Compound  Symmetry  Method  Remark  Result
BaSrRu2O6  Imm2  SevenNet-0 (machine-learned potential)  without LO-TO splitting  top optical phonon 518 cm-1
NbTaC₂  P6̄  PBEsol  -  energy of formation -0.1 eV/atom